| crystal | symmetry | theory | remark | result |
|---|---|---|---|---|
| ZrSnS3 | Pnma, #62 | r2SCAN+rVV10 | - | energy change ΔE on giving off solid S 1.12 eV/atom; mass fraction released as S in the first step 10.5 % |
| TlSc5S8 | C2/m, #12 | r2SCAN | the crystal is unstable | energy change ΔE on giving off solid S 1.62 eV/atom |
| KCuZrS3 | Cmcm | r2SCAN | - | energy change ΔE on giving off solid S 1.77 eV/atom; mass fraction released as S in the first step 8.3 % |